First-principles data

With RPBE//rev-vdW-DF2, we obtain for the reaction N2H4* → NH2NH* + H* on Mo(110) precovered with 1.1 PhEt per nm² (1.75 nm² cell, PhEt: ethylbenzene) (remark: any barrier to entering the layer is left out) a saddle-point energy with respect to the gaseous reactant of -0.10 eV.
Calculations on the reaction Ru(acac)2(CO)2* → Ru(CH3C(O)CHC(CH2)O)(acac)(CO)2* + H* on Ru(0001) precovered with 7.5 H per nm² (1.59 nm² cell, acac: acetylacetonate) with rev-vdW-DF2 (remark: this method missed its lab check on clean surfaces' barriers; any barrier to entering the layer is left out) yield a saddle-point energy with respect to the gaseous reactant of -2.43 eV.